Computed values

PET-MAD-S 1.6 (machine-learned potential) gives orthorhombic HfPdSi(001) (Pnma) (15.2 Å film) a surface energy of 2.54 J/m².